Calculated properties

Q: What does HSE06 give for CdCaSrF₆ (P3̄1c, #163)?
A: The theoretical smallest valence-to-conduction band separation at the same k-point is 7.17 eV and the bandgap calculated with spin–orbit coupling (SOC) is 7.16 eV.